rev-vdW-DF2 predicts that the reaction Al(CH3CH(CH2)CH3)I* → Al(CH3CH(CH2)CH3)* + I* on Al/Cu-terminated θ-CuAl2(101) (remark: this method missed its lab check) has an activation barrier from the adsorbed reactant of 0.30 eV.
PBEsol + Kubo-Greenwood predicts that randomly located fluorine interstitial defects (F_i) in tantalum (Ta) [Im-3m, cubic] (3.0 defects per 100 lattice sites, static lattice, directionally averaged) (remark: not checked against measurements) has a residual resistivity of 16.9 μΩ cm and a residual resistivity per defect concentration of 5.6 μΩ cm per % of sites.
collision-limit rate theory on ωB97M-V//ωB97X-D3(BJ) gives the gas-phase ligand exchange MgCp2 + AlCl3 → MgCpCl + AlCpCl2 (remark: not checked against measurements; no saddle was found, and the real rate may be far lower; the pair may be trapped as a complex) a log10 of an upper bound on the rate constant in cm³ molecule⁻¹ s⁻¹ (100 °C, high-pressure limit) of -9.7, a log10 of an upper bound on the rate constant in cm³ molecule⁻¹ s⁻¹ (200 °C, high-pressure limit) of -9.6, a log10 of an upper bound on the rate constant in cm³ molecule⁻¹ s⁻¹ (300 °C, high-pressure limit) of -9.6 and a log10 of an upper bound on the rate constant in cm³ molecule⁻¹ s⁻¹ (400 °C, high-pressure limit) of -9.5.
HSE06 ΔSCF on r2SCAN geometries gives a S–Ca defect pair ($\mathrm{S_{N}}$–$\mathrm{Ca_{Al}}$) in w-aluminum nitride (charge 0, atom: Al with 3 N at 1.85 to 1.87 Å and 1 S at 2.18 Å, 2.2 Å from the defect) (remark: such values missed their lab check, which had only other elements) a core-level Al 2p binding-energy shift (relative to the perfect crystal) of 0.28 eV.
HSE06 predicts that a H–Al defect pair ($\mathrm{H_{i}}$–$\mathrm{Al_{Ti}}$) in rutile titanium dioxide (q = +1, S = 1/2, approximately C1 symmetry) has a net spin on all the Al atoms of -0.01 electrons, a net spin on all the H atoms of 0.00 electrons, a net spin on all the O atoms of 1.05 electrons and a net spin on all the Ti atoms of -0.05 electrons.
HSE06 ΔSCF on r2SCAN+rVV10 geometries gives a surface O atom (bonded to 2 Ga, and to Ti of the adsorbate; 1.6 Å below the adsorbate-free surface's top heavy atom) beside the adsorbed product of the step O-H* + Ti(NMe2)4 → O-Ti(NMe2)3* + HNMe2 on hydroxyl-covered β-Ga$_2$O$_3$(010) slab with 5.8 terminal and 5.8 bridging OH per nm² of surface (coverage 0.73 × 10¹⁴ cm⁻²) (remark: its lab check passed, but had no case like this; the product may have lower forms) a core-level O 1s binding energy (from the vacuum level of the adsorbate-free surface, calibrated to one measured line) of 535.05 eV and a core-level O 1s binding-energy shift (relative to the substrate's own line) of -0.71 eV.
PBEsol predicts that Be-doped polar orthorhombic ZrO$_2$ (Pca2₁) with Be on 3.12% of cation sites and charge-compensating vacancies on 1.56% of O sites (film orientation (111), biaxial strain 0%, one Zr$_{31}$BeO$_{63}$ SQS, switching path: uniform, polar ↔ spacer layer swap) (remark: the same calculation in r2SCAN+rVV10 missed its lab check; real films switch at far lower fields) has an intrinsic coercive field from the path's steepest slope (forward) of 7.2 MV/cm and an intrinsic coercive field from the path's steepest slope (backward) of 8.5 MV/cm.
HSE06 on r2SCAN+rVV10 geometries gives layered hexagonal GaN alloyed with Ca and Si (8.33% and 8.33% of the cation sublattice, respectively), flat layers imposed (ε$_{xx}$ = ε$_{yy}$ = -2% referred to the wurtzite phase's (0001) plane, one SQS realization, Ga$_{40}$Ca$_4$Si$_4$N$_{48}$) (remark: not checked against measurements) a highest filled level relative to the wurtzite film's (aligned at the anions) of 0.04 eV and a lowest empty level relative to the wurtzite film's (aligned at the anions) of -0.60 eV.
PBEsol gives antipolar orthorhombic Pbca ZrO$_2$ (lattice-matched to the polar phase's (101) plane under -2% biaxial strain, in its own preferred orientation by energy) (remark: not checked against measurements) an energy relative to the polar Pca21 film of -19.8 meV per formula unit.
r2SCAN on HSE06 geometries gives a substitutional Au dopant in carbon (C) [Fd-3m, cubic] (q = +2, S = 1/2, approximately C_3v symmetry) a net spin on all the Au atoms of 0.16 electrons and a net spin on all the C atoms of 0.84 electrons.
r2SCAN+rVV10 predicts that Re4 cluster on Mo(110) (not reacted with the substrate) (remark: this method missed its lab check) has an energy of the heaped or upright form less the flat-lying form of 2.25 eV.
PBEsol predicts that a (001)-oriented anatase TiO$_2$/SiO$_2$ superlattice (C2/c phase, stress-free 2/1 cation-layer sequence, a ≤ b along the ideal anatase cell axes) (remark: not checked against measurements) has a lattice constant a of 3.605 Å, a lattice constant b of 3.605 Å, a lattice constant c of 9.561 Å, a volume per formula unit of 31.02 Å³ and a largest deviation of a cell angle from 90° of 2.3 degrees.